DD-PBE0 on HSE06 geometries run on baddeleyite-type hafnium dioxide, Ba_Hf–Nb_Hf pair, charge 0, spin 1/2, about C1 symmetry, nucleus: Hf with 7 O at 2.03 to 2.22 Å, 2.17 Å from the atom with the most spin (remark: this charge is never the stable one) finished: net spin on the atom (in its Voronoi cell) = -0.007 electrons
DFT-HSE06 run on 4H-silicon carbide, Si-site vanadium paired with an interstitial F atom, 4H polytype, charge +1, spin 1/2, on the quasi-cubic site of Si, about C1 symmetry, nucleus: V with 1 F at 1.85 Å, 4 C at 1.91 to 2.14 Å and 3 Si at 2.52 to 2.57 Å, part of the defect and with the most spin finished: net spin on the atom (in its Voronoi cell) = 0.960 electrons, net s spin on the atom (in its PAW sphere) = 0.007 electrons, net p spin on the atom (in its PAW sphere) = 0.001 electrons, net d spin on the atom (in its PAW sphere) = 0.948 electrons